Calculated properties

r²SCAN+rVV10 gives Ge₂Sr₅Te₂ (space group Cmce) an effective mass of holes in the c direction of 0.56 m_e and an effective hole mass parallel to b of 0.59 m_e.
r²SCAN+rVV10 gives Rb2GeOSe2 (space group P-1) an effective mass of holes at 21° to the ac-plane normal of 1.2 m_e, a hole effective mass at 17° from the a axis of 5.0 m_e and a hole effective mass at 16° from the c* axis of 7.2 m_e.
r²SCAN+rVV10 gives Pb₂NpS₄ (lead neptunium sulfide) (space group Pbam) a mh* (∥ a) of 0.37 m_e, an effective mass of holes in the c direction of 0.49 m_e and an effective hole mass parallel to b of 0.90 m_e.
r²SCAN+rVV10 gives Cs₄TlI₅ (cesium thallium iodide) (space group I4) an effective hole mass parallel to the ab plane of 42 m_e and an effective mass of holes in the c direction of 0.93 m_e.
r²SCAN+rVV10 predicts that Rb2S (space group Pnma) has an effective hole mass parallel to b of 1.5 m_e, an effective mass of holes in the c direction of 4.2 m_e and a mh* (∥ a) of 5.9 m_e.
r²SCAN predicts that CrHgO₈Se₂ (space group C2/m) has a mh* (2° from c) of 1.2 m_e, a m* of holes at 2° from the normal to (100) of 3.6 m_e and an effective hole mass parallel to b of 7.6 m_e.
r²SCAN+rVV10 gives Ra2AsCl (space group R-3m) an effective hole mass parallel to the ab plane of 3.5 m_e and an effective mass of holes in the c direction of 14 m_e.
r²SCAN+rVV10 gives BaErAgSe₃ (barium erbium silver selenide) (space group Cmcm) a mh* (∥ a) of 0.35 m_e, an effective mass of holes in the c direction of 0.92 m_e and an effective hole mass parallel to b of 1.1 m_e.
r²SCAN gives SbOCl (space group P21/c) a hole effective mass along [101] of 2.1 m_e, an effective hole mass parallel to b of 3.5 m_e and a hole effective mass mh* at 9° to the [101̄] axis of 4.5 m_e.
r²SCAN predicts that LiTaO3 (space group R3m) has an effective hole mass parallel to the ab plane of 1.6 m_e and an effective mass of holes in the c direction of 3.0 m_e.
r²SCAN gives SrTm₂O₄ (strontium thulium oxide) (space group Pnma) an effective mass of holes in the c direction of 1.6 m_e, an effective hole mass parallel to b of 3.0 m_e and a mh* (∥ a) of 4.1 m_e.
r²SCAN gives Li₄PmTm₃Se₈ (lithium promethium thulium selenide) (space group R3̄m) an effective hole mass parallel to the ab plane of 1.8 m_e and an effective mass of holes in the c direction of 0.36 m_e.
r²SCAN gives ErMoB₄ (erbium molybdenum boride) (space group Pbam) an effective mass of holes in the c direction of 0.21 m_e, a mh* (∥ a) of 0.78 m_e and an effective hole mass parallel to b of 2.6 m_e.
r²SCAN+U predicts that MoNaO₅Si (space group C2/c) has a mh* (5° from c) of 0.87 m_e, a m* of holes at 5° from the normal to (100) of 2.1 m_e and an effective hole mass parallel to b of 2.3 m_e.
r²SCAN+U+rVV10 predicts that Cs₃MgMn₂Cl₉ (cesium magnesium manganese chloride) (space group R3m) has an effective hole mass parallel to the ab plane of 4.0 m_e.
r²SCAN gives SrAl12O19 (space group P63/mmc) an effective hole mass parallel to the ab plane of 1.2 m_e.
r²SCAN+rVV10 predicts that C₁₃H₁₉N₃O₅ (space group P2₁) has a mh* (∥ a) of 2.7 m_e and an effective hole mass parallel to b of 3.9 m_e.
r²SCAN predicts that davidlloydite (Zn₃(AsO₄)₂·4H₂O) has a hole effective mass at 5° from the c* axis of 2.8 m_e, a hole effective mass at 11° from the a axis of 13 m_e and an effective mass of holes at 10° to the ac-plane normal of 21 m_e.
r²SCAN gives RaLa₂H₈ (radium lanthanum hydride) (space group Immm) a mh* (∥ a) of 0.38 m_e, an effective mass of holes in the c direction of 0.93 m_e and an effective hole mass parallel to b of 2.3 m_e.
r²SCAN+rVV10 predicts that RbPbTbCl₆ (rubidium lead terbium chloride) (space group P3̄1c) has an effective hole mass parallel to the ab plane of 12 m_e and an effective mass of holes in the c direction of 19 m_e.
r²SCAN+rVV10 predicts that BaIn2Se4 (space group I422) has an effective hole mass parallel to the ab plane of 1.1 m_e and an effective mass of holes in the c direction of 1.4 m_e.
r²SCAN+rVV10 gives NaBaAs (sodium barium arsenide) (space group P6̄2m) an effective hole mass parallel to the ab plane of 0.94 m_e and an effective mass of holes in the c direction of 0.18 m_e.
r²SCAN+rVV10 gives C₁₃H₁₃N₃O₂ (space group P2₁) an effective hole mass parallel to b of 1.6 m_e and a mh* (∥ a) of 4.8 m_e.
r²SCAN+U gives AgNiCo2F8 (space group Cmmm) a mh* (∥ a) of 1.9 m_e and an effective mass of holes in the c direction of 16 m_e.
r²SCAN+U gives KMn(HSO4)(SO4)·2H2O (space group P1) a hole effective mass mh* at 25° to the [11̄1̄] axis of 6.5 m_e and a hole effective mass mh* at 23° to the [111] axis of 23 m_e.
r²SCAN predicts that Na3H2I (space group Immm) has an effective hole mass parallel to b of 1.2 m_e, a mh* (∥ a) of 2.2 m_e and an effective mass of holes in the c direction of 4.0 m_e.
r²SCAN+rVV10 gives La₃AlSe₆ (lanthanum aluminum selenide) (space group Cmc2₁) an effective mass of holes in the c direction of 0.56 m_e, an effective hole mass parallel to b of 5.5 m_e and a mh* (∥ a) of 6.0 m_e.
r²SCAN+rVV10 gives Rb2PbCl4F2 (space group C2/m) an effective hole mass parallel to b of 0.64 m_e, a hole effective mass at 3° from the a axis of 11 m_e and a hole effective mass at 3° from the c* axis of 21 m_e.
r²SCAN+U gives geigerite (Mn₅(HAsO₄)₂(AsO₄)₂·10H₂O) a hole effective mass at 5° from the a axis of 1.2 m_e and a hole effective mass at 10° from the c* axis of 7.5 m_e.
r²SCAN+U gives Mn3OF8 (space group Cc) a hole effective mass mh* at 22° to the [101̄] axis of 3.5 m_e, a hole effective mass mh* at 3° to the [101] axis of 8.0 m_e and an effective hole mass parallel to b of 8.8 m_e.
r²SCAN+rVV10 gives Cl₄Cu₃O₁₂Te₄Yb₂ (space group P1̄) a hole effective mass at 3° from the a axis of 6.1 m_e and an effective mass of holes at 4° to the ac-plane normal of 24 m_e.
r²SCAN predicts that Li₅ReO₆ (lithium rhenium oxide) (space group C2/m) has an effective hole mass parallel to b of 2.4 m_e, an effective mass of holes along c* of 2.5 m_e and a mh* (∥ a) of 4.0 m_e.